| Crystal | Symmetry | System | Functional | Remark | Result |
|---|---|---|---|---|---|
| gas-phase dissociative electron attachment e⁻ + ZrCpCl2 → ZrCl2⁻ + Cp | - | - | CCSD(T)//ωB97X-D3(BJ) | not checked against measurements | reaction threshold energy from thermochemistry at 0 K 3.33 eV |
| zirconia | Pca2₁, orthorhombic | interstitial Cu | r2SCAN meta-GGA | - | QTAIM charge of the Cu atom with the defect in the +3 charge state 1.19 e; QTAIM charge of the Cu atom with the defect in the +2 charge state 1.04 e; QTAIM charge of the Cu atom with the defect in the +1 charge state 0.67 e; QTAIM charge of the Cu atom with the defect in the -1 charge state 0.01 e |
| missing O atom near the interface of amorphous Al₂O₃ with amorphous InGaZn₄O₇ | - | 3.0 Å from interface 1 in a-Al₂O₃, coordinated by 3 Al | HSE06 hybrid DFT | one site in one model | net magnetic moment (spin only) in charge state 0 0.00 μB; R_min(Al-Al) across the vacancy (charge 0) 2.67 angstrom |
| N_O defect in a-In-Ga-O (In/Ga = 1/2) | - | O position with first-shell Ga at 1.86, 1.87, 2.06 Å in the undefected host, EF at the CB minimum, (1/2)N₂ and (1/2)O₂ as energy references | HSE06 hybrid DFT | a learned potential made the glass; not checked against measurements, and a related check on crystals missed; a single hole may be bound too weakly; one site in one model | charged-state formation energy (q = 0) 4.67 eV |
| wz-GaN with a cation-site Dy concentration of 8.33% | - | zero pressure, one Ga₄₄Dy₄N₄₈ SQS | r2SCAN meta-GGA | not checked against measurements | static dielectric constant in the c-plane, strain-clamped 10.15; c-axis static dielectric constant, strain-clamped 11.57 |
| a-Ga-Zn-O (cation ratio Ga:Zn = 1:5) | - | O atom (neighbours Ga at 1.84 Å (which has 4 O), Zn at 1.90 Å (3 O), Zn at 1.93 Å (4 O); 2.49 Å from the defect) at an O vacancy holding one H (charge +1; as H on metal; the missing O was bonded to 1 Ga and 3 Zn; nearest metals Zn at 1.5 Å, Zn at 2.1 Å, Zn at 2.1 Å, Ga at 2.4 Å and Zn at 3.4 Å) | LAK on r2SCAN geometries | such values missed their lab check; a learned potential made the glass | nuclear quadrupole coupling constant C_Q of ¹⁷O 4.21 MHz; asymmetry parameter η of the electric field gradient tensor 0.23 |
| clean (110) facet of Mo | - | reaction [C2H5S]* + Mo(CO)6 → [C2H5S]Mo(CO)5* + CO at a full inhibitor layer of ethanethiol (bound by EtSH → C2H5S* + ½ H2; 5.9 per nm²), less one molecule per cell,, lateral cell area 1.54 nm², under 10 Pa of gas | transition-state theory on optB88-vdW//r2SCAN+rVV10 | not checked against measurements; from a constrained structure, not a true saddle; with estimated vibrations | Arrhenius activation energy for reaction from the adsorbed state (250 °C) 1.02 eV; log10 of the first-order rate constant for reaction of the adsorbed species, in s⁻¹, at 250 °C 0.5; log10 of the reactive sticking probability at 250 °C -14.4 |
| amorphous SiO₂ containing one OH for every six silicon atoms (simulated as Si₃₆O₇₅H₆) | - | one CO molecule, static geometry at the minimum-energy site of one simulation cell, centre 3.17 Å from the closest atom of the guest-free glass, closest contact C···O = 3.15 Å | r2SCAN+rVV10 | the glass is a bond-switching model | maximum guest harmonic frequency in the frozen-host approximation 2180 1/cm; 2nd highest harmonic vibrational wavenumber of the guest in the rigid glass 130 1/cm; 3rd highest guest harmonic frequency in the frozen-host approximation 100 1/cm; 4th highest harmonic vibrational wavenumber of the guest in the rigid glass 80 1/cm; 5th highest harmonic vibrational wavenumber of the guest in the rigid glass 70 1/cm |
| one Cr atom on free-standing monolayer 1H-MoS2 with a vacancy of one Mo and three of its S neighbours (cut from the upper face) | - | where it lands from above, in a periodic sheet of 77 atoms | r2SCAN+rVV10 | - | ε_HOMO relative to E_vac on the atom's side -5.83 eV; bottom empty electronic level, measured from the vacuum level on the side where the atom sits -5.43 eV |
| a-Si₃N₄ surface at coverages of 4.3 nm⁻² for NH₂ and 4.3 nm⁻² for NH | - | Cl atom (bonded to Si; accepting an H bond from N) of intact adsorbed SiH2Cl2, adsorbate coverage of 0.86 per nm² | HSE06 ΔSCF on r2SCAN+rVV10 geometries | not checked against measurements; one small patch, and a learned potential made the glass; the surface is metastable, as it has a lower form | Cl 2p3/2 core-level shift with respect to Si-bound Cl in gaseous SiH₂Cl₂ -3.96 eV |
| Ni3Ti-type HfPd₃ | - | r2SCAN lattice parameters and atomic positions | r2SCAN+SOC + Boltzmann transport with a constant mean free path | the same calculation in r2SCAN missed its lab check | effective carrier density derived from the magnitude of the averaged Hall coefficient at 295 K 2.01 ×10²² cm⁻³; Hall-effect mobility at 295 K per nm of carrier mean free path 0.800 cm² V⁻¹ s⁻¹ |
| N on O's site in amorphous In-Ga-Zn oxide (In:Ga:Zn = 1:4:1) | - | at an O site originally bonded to Ga at 1.81 Å, Ga at 1.93 Å, Ga at 1.94 Å | DD-PBE0 | a learned potential made the glass; not checked against measurements, and a related check on crystals missed; a single hole may be bound too weakly; one site in one model; includes a lasting rearrangement of the glass | defect correlation energy U_eff -0.64 eV |
| electron ionization of gaseous Hf(OH)₃ with neutral loss of Hf(OH)₂ to leave OH⁺ and 2 free electrons | - | - | ωB97M-V//ωB97X-D3(BJ) | not checked against measurements | reaction threshold energy from thermochemistry at 0 K 18.31 eV |
| second intermediate in the aqueous cleavage of the Si-O bond of SiF-O at a corner of the cage Si4O6, whose other corners bear H (a cluster model of SiO2) by water | - | 3 further explicit waters, in pure water, associative path; at this point: adduct | B3LYP-D4/C-PCM | - | d(Si–O) for the bond to the leaving group 1.785 angstrom |
| a free-standing (110) film of 8 cation layers cut from cubic (fluorite, Fm-3m) CeO2 | - | with 1 × (O replaced by 2 Cl) on each face per 42 Å² cell | r2SCAN+rVV10 | not checked against measurements | effective coordination number (ECN) in cation layer 1 from the surface, top and bottom averaged 6.1; effective coordination number (ECN) in cation layer 2 from the surface, top and bottom averaged 7.7; effective coordination number (ECN) in cation layer 3 from the surface, top and bottom averaged 8.0; effective coordination number (ECN) in cation layer 4 from the surface, top and bottom averaged 8.0 |
| F₂ adsorbed on the Ir(111)(2×2)-O surface with O in fcc hollows at 1/4 ML | - | coverage 0.98 per nm², reacted: split into 2 × F (on Ir), 1 F-F bond opened | r2SCAN+rVV10 | not checked against measurements | reactive adsorption energy from the gas (negative if exothermic) -5.51 eV |
| perovskite SrTiO3 with 4 Ca for Sr in 8 formula units | - | one quasi-random cell, stress-free, space group Pmm2, pseudocubic axes a ≤ b ≤ c | DFT (PBEsol) | not checked against measurements | lattice constant a 3.832 angstrom; unit-cell dimension b 3.839 angstrom; lattice parameter c 3.918 angstrom; formula unit volume Vfu 57.65 Å3 |
| Si(100)-(2×1), with one F on each dimer atom | - | etch step (*Si)2(*SiF)Si• + SF6(g) → (*Si)2(*SiF)SiF + SF5(g) (the dangling bond taking F from SF6), 1.18 nm² cell | HSE06-D3(BJ)//r2SCAN+rVV10 with a CCSD(T) cluster correction | not checked against measurements | adsorption energy of the reactant in the initial state, negative when bound -0.22 eV; ΔE_rxn (separated reactants → separated products) -1.14 eV |
| clean Si(001)-(2×1) capped with a single atomic layer of As | - | neutral As atom on Si's site, 2.36 nm² slab cell | rev-vdW-DF2//r2SCAN+rVV10 | r2SCAN+rVV10 missed its lab check | segregation energy to the 2nd atomic layer from the 9th (negative = energetically favored) 0.05 eV; E_seg(9→3), inter-row site, negative = favourable 0.10 eV; ΔE_seg (L9 → L3, sub-dimer-row site), <0 favourable 0.00 eV; E(layer 4, between dimer rows) − E(layer 9) 0.06 eV; segregation energy from the ninth to the fourth atomic layer (under a dimer row), negative if favourable 0.03 eV; E_seg(9→6), negative = favourable 0.01 eV |
| copper | Fm3̄m, cubic | under (110)[11̄0] shear, all other stress components relaxed | RPBE | the same calculation in r2SCAN missed its lab check | ideal shear strength (first maximum of the true stress) 2.10 GPa |
| an isolated pair of neutral Co and I atoms | - | lowest electronic state found, relative to the separate atoms | scalar-relativistic Hartree-Fock | not checked against measurements | E_int at R = 2.2 Å -0.801 eV |
| rock salt AlN with compensating vacancies on 2.08% of the cation sites and compensating vacancies on 2.08% of the N sites | - | Al₄₇N₄₇ supercell, cell shape and volume relaxed to zero stress | DFT (PBEsol) | the same calculation in r2SCAN+rVV10 missed its lab check | energy referenced to the wurtzite polymorph 156.7 meV per formula unit |
| amorphous SiO₂ bearing 4.1 OH per nm², with adsorbed COS | - | molecular adsorption, coverage 0.69 nm⁻² | r2SCAN+rVV10 | this method missed its lab check; one small patch, and a learned potential made the glass; the surface is metastable, as it has a lower form | E_ads (negative for stable adsorption) -0.46 eV |
| AlH₂Br adsorbate on γ-phase TiAl(110) with Al termination | - | - | rev-vdW-DF2 | this method missed its lab check on binding energies; a bond is so stretched that an adsorbate may be little more than its pieces | harmonic Gibbs free energy of adsorption at 10 Pa and 200 °C -0.84 eV; harmonic Gibbs free energy of adsorption at 10 Pa and 300 °C -0.58 eV; harmonic Gibbs free energy of adsorption at 10 Pa and 400 °C -0.32 eV |
| the reaction Al(CH3CH(CH2)CH3)3* + RhCl(PF3)2* → Al(CH3CH(CH2)CH3)3Cl* + Rh(PF3)2* on Al/Rh-terminated RhAl(110) | - | - | optB88-vdW//rev-vdW-DF2 | this method puts whole depositions too far uphill | ΔrE for separately adsorbed species -0.61 eV |
| H-free amorphous silicon oxycarbide with 9 at.% C (Si₄₂C₁₀O₆₄ model) | - | one Xe atom | r2SCAN+rVV10 | not checked against measurements; the glass is a bond-switching model | dissolution energy at the most favourable site (referenced to the free gas, negative for binding, 5-cell median) -0.42 eV; median of the minimum-energy-site solution energies of 5 cells (ZPVE included, free gas as reference, negative means bound) -0.41 eV |
| the gas-phase abstraction Ti(N(CH3)2)4 + CH3 → Ti(CH3NCH2)(N(CH3)2)3 + CH4 | - | - | r2SCAN-D4//ωB97X-D3(BJ) | the same calculation in ωB97M-V missed its lab check on activation energies | enthalpy barrier at 298 K with respect to the free reactants on the doublet potential energy surface 13.6 kJ/mol |
| bare W(110) | - | reaction [CH3S]* + HfCp(NMe2)3 → NMe2* + [CH3S]Hf(C5H5)(NMe2)2 (HfCp(NMe2)3 = (cyclopentadienyl)tris(dimethylamido)hafnium) at a full inhibitor layer of methanethiol (bound by MeSH → CH3S* + ½ H2; 8.1 per nm²), 1.48 nm² cell, gas at 10 Pa | transition-state theory on rev-vdW-DF2//r2SCAN+rVV10 | not checked against measurements; from a constrained structure, not a true saddle; with estimated vibrations | log10 of the first-order rate constant for reaction of the adsorbed species, in s⁻¹, at 250 °C -45.9 |
| breaking of the Si-O bond in a cluster model of SiO₂, Si(OH)F₂-OSiH₃, on reaction with NH₃ in the aqueous phase | - | 3 added explicit waters, c(etchant) = 1 mol/L, along the associative path | r2SCAN-D4/SMD//B3LYP-D4 | this method missed its lab check | G_rel of the reactant complex (RC) at 25 °C, with the infinitely separated reactants set to zero -11.2 kJ/mol; relative Gibbs energy of TS1 (Si-N formation, 25 °C, separated reactants taken as zero) 29.8 kJ/mol; Gibbs free energy at 25 °C of adduct intermediate Int1 referenced to the infinitely separated reactants 3.4 kJ/mol; Gibbs free energy of TS2 (Si–O bond formation) relative to the separated reactants at 25 °C 37.9 kJ/mol; free energy of intermediate 2 (an adduct) with respect to the isolated reactants at 25 °C 20.2 kJ/mol; Gibbs energy ΔG of transition state 3 (involving 3 hydrogen transfers) at 25 °C referenced to the reactants at infinite separation 43.4 kJ/mol |
| SiICH₂CHCH₂(ads) → CH₂CHCH₂(ads) + SiI(ads) on mixed-terminated (Ni/Si) NiSi(111) | - | - | RPBE//rev-vdW-DF2 | the surface itself rearranges | Ea from the adsorbed reactant 0.90 eV |
| (001)Si/SiO₂ structure (model no. 3) | - | O atom (bonded to 2 Si at 1.63 to 1.64 Å with an angle of 132°; 2.5 Å from the defect's centre; 2.8 Å into the amorphous SiO2 from the interface) at an O vacancy (charge 0; 2.7 Å into the amorphous SiO2 from the interface) in a stack | r2SCAN ΔSCF on HSE06 geometries | atoms' shifts narrowly missed their lab check; one small model of the interface | ΔEB(O 1s) referenced to the average line position inside the a-SiO₂ layer without the defect -0.49 eV |
| zinc-blende Si₀.₅Ge₀.₅ | - | N incorporated on the Si sublattice, ordered alloy, total magnetic moment 0 μB for q = +1 and 1 μB for q = 0 | HSE06 hybrid DFT | from an extrapolated curve; such barriers missed their lab check, and real ones can be far lower | ΔEb for electron capture, q = +1 (classical, from potential energy curves along the configuration coordinate) 2.02 eV |